First-principles data

bare AlN(10-10), surface Al atom (bonded to H and 3 N; 0.1 Å above the adsorbate-free surface's top heavy atom) beside reacted SiH3(NMe2) (split into C2H8NSi (on Al and N) and H (on Al)), coverage 1.08 per nm²
functional: HSE06 ΔSCF on r²SCAN+rVV10 geometries
remark: its lab check passed, but had no case like this; other products may be lower
core-level Al 2p3/2 binding-energy shift (relative to the substrate's own line): 0.53 eV

bare α-Al2O3(0001), surface Al atom (bonded to 6 O; 0.7 Å below the adsorbate-free surface's top heavy atom) beside reacted SiMe2Cl2 (split into C2H6ClSi (on O) and Cl (on Al)), coverage 0.73 per nm²
functional: r²SCAN ΔSCF on r²SCAN+rVV10 geometries
remark: its lab check passed, but had no case like this; other products may be lower
core-level Al 2p3/2 binding-energy shift (relative to the substrate's own line): 0.05 eV
initial-state part of the Al 2p3/2 shift (relative to the substrate's own line): -0.05 eV
final-state (screening) part of the Al 2p3/2 shift (relative to the substrate's own line): 0.10 eV